DFT results

At the transition-state theory on r2SCAN+rVV10 level, the reaction Si-Si + H2S → Si-SH + H-Si of one molecule with one Si-Si bond in a-Si:H with 10 at.% H (H₁₂Si₁₀₈ model) (Si bonded to 4 Si is attacked and Si bonded to 4 Si leaves, its back bonds at 99°, 104° and 119° to the one 2.35 Å bond chosen for a low TS) (remark: not checked against measurements; a learned potential made the glass; some cells of the glass have a lower form; may be several orders of magnitude too high; the highest of 2 saddles; no tunnelling or back reaction) shows a log10 of the reaction rate per bond in s⁻¹ at 25 °C, in equilibrium with the gas at 1 bar of -1.5.